- C (Fd-3m), In on C's site, net spin 1 μB at charge 0 and 0 μB at charge -1: HISS (remark: this method missed its lab check) E(0/1−) - E_VBM 1.88 eV, E_CBM - E(0/1−) 4.13 eV
- Ru(acac)3 adsorbed on Si0.5Ge0.5(100)-(2×1), with one H on each dimer atom, coverage 0.41 per nm², intact: r2SCAN+rVV10 (remark: one random arrangement of the alloy) surface deformation energy 0.02 eV, deformation energy of the adsorbate 0.03 eV, interaction energy of adsorbate and substrate frozen in their adsorbed geometries -0.73 eV, nonlocal dispersion component of E_ads -0.62 eV
- rhombohedral lanthanum aluminate (R3̄c), F–vacancy complex (F_O–Va_Al), charge -2: DFT-r2SCAN (remark: such values missed their lab check) initial-state ΔBE(O 1s) vs. defect-free crystal (single atom at r = 2.2 Å from defect center) -0.90 eV, initial-state O 1s core-level binding-energy shift relative to the perfect crystal, averaged over 3 atoms 2.3 Å from the defect center -0.91 eV, initial-state ΔBE(O 1s) vs. defect-free crystal (single atom at r = 3.0 Å from defect center) -0.85 eV, initial-state O 1s core-level binding-energy shift relative to the perfect crystal, averaged over 2 atoms 3.3 Å from the defect center -0.11 eV, initial-state O 1s core-level binding-energy shift relative to the perfect crystal, averaged over 2 atoms 3.4 Å from the defect center -0.08 eV
- F-43m InSb host with silicon incorporated at 3.12% of the antimony lattice positions (4.5×10²⁰ cm⁻³), periodic array of neutral dopants, at the undoped r2SCAN+rVV10 lattice, site symmetry -43m: DFT-r2SCAN (remark: not checked against measurements) ⟨dNN⟩ around Si 2.596 angstrom, magnitude of the Si off-centring from the lattice site 0.00 angstrom, mean nearest-neighbour distance at the substitution site in the pristine host 2.824 angstrom
- In-Ga-Zn oxide (amorphous, 5:1:3 metal atomic ratio), 12 O atoms (those within 4 Å of the defect) at an O vacancy holding one H (charge +1; as H on metal; the missing O was bonded to 2 In and 2 Zn; nearest metals Zn at 1.8 Å, In at 2.2 Å, In at 2.2 Å, Zn at 2.9 Å and Zn at 3.5 Å): DFT-r2SCAN (remark: not checked against measurements; a learned potential made the glass; without the cell's charged background, about 0.2 eV higher per unit of positive charge) mean O 1s binding energy shift in the initial-state approximation, relative to the same atoms without the defect 0.09 eV
- third transition state in the aqueous cleavage of the Ge-Ge bond of Ge(OH)3-GeH3 (a cluster model of germanium) by F⁻ with NH4⁺, 3 further explicit waters, etchant at 1 mol/L, its parts already together, associative path; at this point: H transfer: B3LYP-D4/C-PCM length of the Ge–Ge bond to the leaving group 4.093 angstrom, magnitude of the imaginary wavenumber 1342 cm^-1
- all-amorphous HfO₂-on-InGaZnO₄ stack, Zn atom (bonded to 4 O at 1.91 to 2.17 Å; 2.3 Å from the defect's centre; 0.2 Å into the amorphous HfO2 from the interface) at interstitial H (charge +1; 1.0 Å into the amorphous InGaZnO4 from the interface) in a stack: HSE06 ΔSCF (remark: atoms' shifts narrowly missed their lab check; one small model of the interface) Zn 2p chemical shift relative to the same atom in the absence of the defect 0.38 eV
- m-hafnium oxide, Nb–H complex (Nb_Hf–Hᵢ), net spin 1 μB at charge +1 and 0 μB at charge 0, in a metastable form at charge +1: r2SCAN + one-dimensional multiphonon theory with HSE06 coupling (remark: a lower electronic state was found; one vibration describes it poorly; such values missed their lab check badly, and real capture can be far faster) σn(T = 300 K) for direct multiphonon capture of an electron at a defect of charge +1 3.1e-15 cm²
- loss of one H atom from adsorbed CH₃CH(CH₃)OH to the Ir(111) surface, leaving CH₃CH(CH₃)O* and H*, at a chlorine precoverage of 7.8 atoms per nm², 1.03 nm² cell: r2SCAN+rVV10//rev-vdW-DF2 (remark: the same calculation in rev-vdW-DF2 missed its lab check on clean surfaces' barriers; the barrier may be too high, as the path starts above the reactants' lowest state; the search may have missed a lower arrangement of the layer) transition-state energy referenced to the vapor-phase reactant 0.76 eV, ETS(covered) − ETS(clean), both relative to the gas phase 1.10 eV
- GeS₂ in non-crystalline form, reaction S-S + HBr → S-Br + H-S of one molecule with one S-S bond, at one 2.05 Å bond picked for a low transition state, with the attacked S bonded to 1 S and 1 Ge, and the leaving S to 1 S and 1 Ge at an angle of 101° to the bond: rev-vdW-DF2 on r2SCAN+rVV10 geometries (remark: barely checked against measurements; a learned potential made the glass; other bonds change too; probably about 0.2 eV too low, to judge by coupled cluster on molecules; the highest of 2 saddles) transition state energy ETS (referenced to the free gas and pristine glass) 0.46 eV, reaction barrier measured from the molecule's most stable state beside the bond 0.94 eV
- uncoated rutile-phase SnO₂(110), ordered monolayer of the amine C18H39N (R-NH2 → RNH2*, R = octadecyl), 4.66 molecules per nm², 2 per cell: r2SCAN+rVV10 on rev-vdW-DF2 geometries (remark: this kind of calculation missed its lab check; sensitive to the slab's thickness; such changes were mostly too negative; not every molecule is bonded to the surface) coating-induced vacuum level shift without band bending -2.26 eV
- O vacancy close to the Si(110)/SiO₂ interface, 2.6 Å into the amorphous SiO2 from interface 1, total charge 0, reaction: Si-Si + H2 → Si-H + H-Si: HISS (remark: one path at one site in one model; may include a change elsewhere in the stack; not checked against measurements) ΔE‡ (forward) 2.29 eV, reverse reaction barrier 3.27 eV, energy of reaction (final minus initial state) -0.97 eV
- bare CoSi2(111), ending in a Si-Co-Si trilayer, O atom (in O3Ru; bonded to Ru, and to Si of the surface; O-Ru 2.01 Å, O-surface Si 1.62 Å) of reacted RuO4 (split into O3Ru (on Co and Si) and O (on Co and Si)), coverage 0.91 per nm²: r2SCAN ΔSCF on r2SCAN+rVV10 geometries (remark: its lab check passed, but had no case like this; other products may be lower) binding energy of the O 1s photoemission line (zero at the Fermi level, calibrated using one measured line) 529.26 eV
- niobium carbide (Fm3̄m), in tension along [111], other stresses relaxed: RPBE (remark: not checked against measurements; in r2SCAN an instability sets in before the peak) ε_eng at peak tensile stress 35 %
- germanium telluride (R3m), polar rhombohedral structure, in biaxial tension in (0001), equal strains in the plane, free along its normal: DFT-r2SCAN small-strain biaxial modulus 92 GPa
- V_O near the interface of orthorhombic HfO₂ with its (100) face on amorphous Al₂O₃, 5.1 Å into the amorphous Al2O3 from interface 2, at a site bonded to 3 Al: DFT-HSE06 (remark: one site in one model; a metastable level; a lower structure may be missing; this method missed its lab check; includes rebonding) vertical trap level above EV of orthorhombic HfO₂ for charge +1 to +2 1.02 eV, relaxation energy after the vertical transition from charge +1 to +2 2.40 eV, configuration coordinate displacement ΔQ for the +2/+1 transition 10.5 amu^½ Å